First-principles data

[r²SCAN+rVV10] Co2ZnF6 (space group Immm): calculated density = 5.42 g/cm3, formation energy ΔEcp relative to the most competing phases = 52 meV atom⁻¹, cohesive energy Ec = 4.21 eV atom⁻¹
[DFT (r2SCAN)] Mn5LiO8 (space group I-4m2): maximum magnetic moment on an individual atom = 3.88 μB, magnetisation μ0M = 0.38 T, magnitude of the spin polarisation P at the Fermi energy = 26 %
[r²SCAN+U] GaFe2F3 (space group C2): maximum magnetic moment on an individual atom = 2.83 μB, magnetisation μ0M = 0.00 T, ferromagnetic stabilization energy relative to the lowest competing magnetic order = -16 meV per magnetic atom
[DFT (r2SCAN)] Sr4NaB3N6 (space group Im-3m): net spin moment = 0.00 Bohr magnetons per atom